Simulation summary

monolayer MoSe2 with an adsorbed Nb_4 cluster, putative global minimum, unreacted with the surface by DFT (PBEsol) (remark: the same calculation in r2SCAN+rVV10 missed its lab check; the program warned about an electronic state) => energy to remove one atom from the cluster as an isolated adatom 2.88 eV, per-atom atomisation energy of the adsorbed cluster into gas-phase atoms, leaving the clean slab 4.91 eV
initially bare Cu2O(111), after adsorbing 2.4 HBr per nm², 1.24 nm² cell by r²SCAN+rVV10 (remark: a rebuilt layer, which a real surface needn't reach; from a provisional projection) => mean ICOHP in the starting surface of the oxygen–copper back bonds that remain intact, surface O subsequently bonded to 1 added H -2.93 eV, avg. ICOHP (O–Cu back bonds, intact), after modification, surface O bound to 1 added H -2.39 eV
H3O⁺-assisted cleavage of the Si–Ge bond by HF in water for the Si(GeH3)2(OH)-GeH3 cluster model of SiGe, with 3 extra water molecules treated explicitly, 1 mol L⁻¹ preassembled etchant, via an associative pathway by PBE0-D3(BJ)/SMD//B3LYP-D4 (remark: this method missed its lab check) => ΔGRC relative to isolated reactants (T = 25 °C) 13.4 kJ mol⁻¹, ΔG‡(TS1) vs. separated reactants (Si–F formation + H transfer, 25 °C) 46.8 kJ mol⁻¹, free-energy difference at 25 °C (first intermediate, an adduct, minus separated reactants) 42.6 kJ mol⁻¹, Gibbs energy of the Si–Ge cleavage/H-transfer transition state TS2 at 25 °C relative to the reactants at infinite separation 109.9 kJ mol⁻¹, Gibbs free energy of the second intermediate (bond cleaved, new group on the central atom) relative to the separated reactants at 25 °C 91.5 kJ mol⁻¹, ΔG of the product complex vs. separated reactants (25 °C) -54.6 kJ mol⁻¹
ZrO2 (polar orthorhombic Pca2₁) doped with Sc on 12.5% of the cation sublattice and charge-balanced by vacancies on 3.12% of O sites, (001) film, biaxial strain ε = 0%, one quasi-random cation arrangement in a Zr28Sc4O62 cell by r²SCAN+rVV10 => CN_eff(Sc) 6.2, average length of bonds to Sc 2.136 Å, CN_eff(Zr) 6.6, average length of bonds to Zr 2.139 Å, CN_eff(O) 3.4, average length of bonds to O 2.140 Å
clean cubic TaN(100) in a distorted geometry, I atom (bonded to Si, and to Ta of the surface; one of 2 alike) of intact adsorbed SiH2I2, at a coverage of 0.65/nm² by RPBE ΔSCF on r²SCAN+rVV10 geometries (remark: its lab check passed, but had no case like this; the thin slab distorts; the surface is metastable, as it has a lower form; the slab is probably too thin, so it may be 0.4 eV off; at best metastable, as a reacted form is lower) => BE(I 3d5/2) relative to the Fermi edge with single-line experimental calibration 620.41 eV
BPSG with an atomic ratio B:P:Si = 3:2:14 (modeled as Si28B6P4O75), reaction P-O + CH3OH → P-OCH3 + H-O of one molecule with one P-O bond, for cleavage of one typical 1.57 Å bond between the P under attack (bound to 4 O) and the departing O (bound to 1 P and 1 Si, bond angle 123°) by transition-state theory on r²SCAN+rVV10 (remark: not checked against measurements; the glass is a bond-switching model; no tunnelling or back reaction) => log₁₀ A (pre-exponential factor A in s⁻¹, with zero-point correction, 25 °C) 13.7, log₁₀ A (pre-exponential factor A in s⁻¹, with zero-point correction, 400 °C) 12.9, log₁₀ A (pre-exponential factor A in s⁻¹, with zero-point correction, 900 °C) 12.6
Al(C2H5)2Cl adsorbed on Al/Sc-terminated Al3Sc(111) by rev-vdW-DF2 (remark: this method missed its lab check on binding energies) => Gibbs free energy change on adsorption (harmonic) at 300 °C and 10 Pa -0.11 eV, Gibbs free energy change on adsorption (harmonic) at 400 °C and 10 Pa 0.16 eV
Q³ α-cristobalite SiO2(101) surface (4.9 SiOH nm⁻²), band of the O-H stretch of OH bonded to Hf and Si (one mode per cell) at the reacting site before the step O-Hf(OMe)3* + H2S → O-Hf(OMe)2(SH)* + MeOH (earlier: Hf(OMe)4 monomer binds at O-H and loses OMe as MeOH), 1.6 nm² surface cell by DFT (PBEsol) (remark: such values missed their lab check in r2SCAN+rVV10) => wave number (harmonic) 3490 cm-1